First-principles data

Calculations on monolayer palladium diselenide supported on Ti3C2Cl2 with r²SCAN+rVV10 yield a unrelaxed work of separation of 0.231 J/m², a spacing of 3.28 Å, a work function of the contact of 4.564 eV and a change of vacuum level on adding the sheet of 0.091 eV.